| crystal | space group | case | functional | remark | result |
|---|---|---|---|---|---|
| sodium tantalum niobium oxide (Na4TaNb3O12) | Im-3m, No. 229 | - | SevenNet-0 (machine-learned potential) | - | incompressibility 183 GPa |
| hafnium zirconium tantalum sulfide (HfZr2TaS8) | - | neutral V_S defect (site 2 of 4) in a sheet, 24-atom cell | r2SCAN | doubtful | density of electronic states g(E) within roughly 0.4 eV on either side of the Fermi level 0.389 states/eV per atom |
| Ga2AlP2As | Cm | (010) surface, 3.9 Å film | PBEsol | - | ionization potential (IP) 5.6 eV |
| BiGaCS | R3m, No. 160 | sheet, 3 layers | PBE+D3(BJ) | doubtful | work function 6.1 eV |
| intermetallic AgCu | R-3m, No. 166 | (11-20) slab, 5.5 Å film | PBEsol | - | density of electronic states g(E) within roughly 0.2 eV on either side of the Fermi level 0.401 states/eV per atom |
| CuPt-ordered In2AsSb | - | neutral As_In defect (next to 1 As and 3 Sb), 28-atom cell | PBEsol | doubtful | cell spin magnetic moment 0.429 μ_B; maximum spin magnetic moment on a single atom 0.047 μ_B |
| zirconium titanium nitride (ZrTiN2) | P4/mmm, No. 123 | - | PBE | - | density of electronic states g(E) within roughly 0.4 eV on either side of the Fermi level 0.427 states/eV per atom |
| GaNO4 | I-4, No. 82 | (100) slab, 9.1 Å film | PBE | doubtful: it includes the strain energy of another functional's geometry | surface energy -0.4 J m-2 |
| intermetallic Sc3Al | - | (111) film, about 10 Å thick, with Mg for the outermost Sc | PBEsol | - | work function 4.0 eV |
| cubic Laves phase TiCo2 | - | - | LDA | - | density of electronic states g(E) within roughly 0.4 eV on either side of the Fermi level 1.400 states/eV per atom |
| intermetallic TaW2 | Fmmm, No. 69 | (001) slab, 6.8 Å film | rev-vdW-DF2 | doubtful: it includes the strain energy of another functional's geometry | surface energy 3.6 J m-2 |
| MgSiTe3 | R3m, No. 160 | sheet, 3 layers | rVV10 | - | average nearest-neighbour interatomic distance 2.824 Å; out-of-plane distance between the outermost atoms 27.66 Å; average interlayer spacing 10.30 Å |
| SnPbSi4Ge6 | Cm, No. 8 | (010) slab, 18.3 Å film | PBE | doubtful: it includes the strain energy of another functional's geometry | surface energy 1.0 J m-2 |
| intermetallic MgYAg | P31m, No. 157 | Au_Ag defect (9-fold site), 1 in 9 | rSCAN | doubtful: it includes the strain energy of another functional's geometry | substitutional energy -1.4 eV |
| YNbO4 | P2/c | - | PBEsol | - | electron effective mass m* 1.80 m0 |
| Mg2SO | P4/mmm, No. 123 | - | PBE | - | a-axis lattice constant 3.431 Å; unit cell dimension c 4.794 Å; D_calc 2.844 g/cm³; average nearest-neighbour interatomic distance 2.397 Å; separation of the closest pair of atoms 2.397 Å |